Simulation summary

r²SCAN gives La₆CoAu₂ (#14) a field gradient Vzz (Co) of 4.40 ×10²¹ V/m², a field gradient's asymmetry (Co) of 0.99, a quadrupole coupling size (Co) of 44.7 MHz and a highest NQR line (Co) of 8.56 MHz.
r²SCAN+rVV10 predicts that K₂AuVSe₄ (#70) has a field gradient Vzz (K) of 0.48 ×10²¹ V/m², a field gradient's asymmetry (K) of 0.23, a quadrupole coupling size (K) of 0.706 MHz, a highest NQR line (K) of 0.356 MHz, a field gradient Vzz (V) of -1.06 ×10²¹ V/m² and a field gradient's asymmetry (V) of 0.59.
r²SCAN+rVV10 predicts that PdSn4Se3 (Pm) has a states at Fermi level with spin-orbit coupling of 0.19 per eV per atom.
r²SCAN predicts that BiTeO4F (C2/m) has a density of 5.72 g/cm³.
r²SCAN+rVV10 gives C₆H₇NO₂S (#7) a field gradient Vzz (N) of -8.69 ×10²¹ V/m², a field gradient's asymmetry (N) of 0.39, a quadrupole coupling size (N) of 4.30 MHz, a highest NQR line (N) of 3.64 MHz, a field gradient Vzz (S) of 2.88 ×10²¹ V/m² and a field gradient's asymmetry (S) of 0.37.
r²SCAN shifted to the HSE06 gap gives RbNa(SH)₂ (#87) an onset of direct absorption at 1 per μm of 4.77 eV, a calculated onset above band gap of 0.32 eV, an onset of direct absorption at 10 per μm of 5.40 eV, a direct absorption at 589 nm of 0.00 per μm and an efficiency of an ideal solar cell 0.5 μm thick by direct absorption of 0.0 %.
r²SCAN predicts that MnPd₉Al₂ (#123) has a states at the Fermi level per eV per atom of its element (Mn 3d) of 0.29, a states at the Fermi level per eV per atom of its element (Pd 4d) of 0.81 and a states at the Fermi level per eV per atom of its element (Al 3p) of 0.14.
r²SCAN+U+rVV10 gives CrI2Cl (C2/m) a Curie temperature of 38 K, a mean field temperature of 103 K, a Curie Weiss temperature of 103 K and a magnon bandwidth of 29 meV.
r²SCAN+rVV10 predicts that MnTaTe4 (C2/m) has a states at the Fermi level per eV per atom of its element (Mn 3d) of 0.23, a states at the Fermi level per eV per atom of its element (Ta 5d) of 0.63, a states at the Fermi level per eV per atom of its element (Te 5s) of 0.009 and a states at the Fermi level per eV per atom of its element (Te 5p) of 0.31.
r²SCAN gives Sc₄Au₃Ga (#166) a unscreened plasma energy of free electrons of 4.38 eV, a least unscreened plasma energy over polarisations of 3.81 eV, a lowest plasmon of 12.39 eV, a sunlight absorbed by an opaque piece of 46 %, a daylight through a 10 nm film of 36 % and a width of hyperbolic range of 0.00 eV.
r²SCAN+rVV10 gives Zn₂P₂S₆ (#12) a bulk over shear modulus of 1.73, a longitudinal sound speed of 4.45 km/s, a transverse sound speed of 2.54 km/s, a mean sound speed of 2.82 km/s, a Debye temperature of 311 K and a minimum lattice thermal conductivity of 0.72 W/(m K).
r²SCAN predicts that Y₄PtIn₁₂ (#229) has a nearest neighbours (Pt–In) of 2.67 Å, a nearest neighbours (In–In) of 3.08 Å and a nearest neighbours (Y–In) of 3.31 Å.
r²SCAN predicts that Hg4CdF12 (I4/mmm) has an energy of formation of -1.54 eV per atom.
r²SCAN predicts that Ag3Bi (P63/mmc) has a reflectance (450 nm) of 64 %, a reflectance (550 nm) of 65 %, a reflectance (633 nm) of 66 % and a reflectance (650 nm) of 65 %.
r²SCAN+rVV10 predicts that La₂MgRu (#63) has a quadrupole coupling size (Mg) of 8.39 MHz, a highest NQR line (Mg) of 2.50 MHz, a field gradient Vzz (Ru) of -12.3 ×10²¹ V/m², a field gradient's asymmetry (Ru) of 0.01, a quadrupole coupling size (Ru) of 136 MHz and a highest NQR line (Ru) of 40.9 MHz.
r²SCAN gives KZn(BH₄)₃ (#146) a field gradient Vzz (K) of -1.45 ×10²¹ V/m², a field gradient's asymmetry (K) of 0.00, a quadrupole coupling size (K) of 2.12 MHz, a highest NQR line (K) of 1.06 MHz, a field gradient Vzz (Zn) of 7.79 ×10²¹ V/m² and a field gradient's asymmetry (Zn) of 0.00.
r²SCAN gives SrIr2In3 (Cmcm) a calculated band gap of 0.00 eV.
r²SCAN predicts that La3CuAl3Ge2 (P-62m) has a permittivity at 633 nm (ε1) of 4.5 and a permittivity at 633 nm (ε2) of 30.
r²SCAN+U predicts that Mn₅V₄O₁₂ (#15) has an electrons per atom (filled shells, Mn 3d) of 5.1, a band centre from the valence band top (filled shells, Mn 3d) of -3.57 eV, an electrons per atom (filled shells, V 3d) of 3.1, a band centre from the valence band top (filled shells, V 3d) of -2.42 eV, an electrons per atom (filled shells, O 2p) of 5.1 and a band centre from the valence band top (filled shells, O 2p) of -4.59 eV.
r²SCAN+U shifted to the HSE06 gap predicts that TlV₂(P₂O₇)₂ (#2) has a refractive index at 589 nm (at 37° from c) of 1.56, a refractive index at 589 nm (at 11° from a) of 1.69 and a refractive index at 589 nm (at 38° from b) of 1.84.
r²SCAN+U gives K₄LiPu₃O₁₂ (#1) a net moment of 0.25 μB per atom.
r²SCAN+rVV10 gives K8O4Br (C2/m) a volume of 31.9 Å³ per atom.
r²SCAN shifted to the HSE06 gap + spin-orbit coupling gives PbZrO3 (I4/mcm) a refractive index at 589 nm (across c) of 2.55 and a refractive index at 589 nm (along c) of 2.58. In the lab, PbZrO3 (Pbam) shows a refractive index of 2.18 (at 589 nm, middle principal value) and a refractive index of 2.16 (at 589 nm, least principal value).
r²SCAN+rVV10 gives CaNi₄Bi₁₂ (#204) (remark: metallic, and in good metals electrons carry most of the heat) a bulk over shear modulus of 2.98, a longitudinal sound speed of 3.14 km/s, a transverse sound speed of 1.51 km/s, a mean sound speed of 1.70 km/s, a Debye temperature of 171 K and a minimum lattice thermal conductivity of 0.39 W/(m K).